With hybrid DFT (HSE06), we obtain for an interstitial atom of Co sitting inside the free-standing InSe monolayer (remark: not checked against measurements) a binding energy of the free neutral atom to the sheet (positive if bound) of 1.69 eV.